| crystal | case | theory | remark | shortest bond from adsorbate Cl to surface Ta [Å] | shortest bond from adsorbate Al to surface N [Å] | largest change in Al-Cl bond length on adsorption [Å] | largest change in Al-C bond length on adsorption [Å] | largest change in C-H bond length on adsorption [Å] |
|---|---|---|---|---|---|---|---|---|
| AlMeCl2 adsorbed on bare cubic TaN(100), distorted | adsorbed as the whole molecule, 0.65 per square nanometre | r2SCAN+rVV10 | the thin slab distorts; the surface is metastable, as it has a lower form | 2.63 | 1.85 | 0.150 | 0.009 | 0.004 |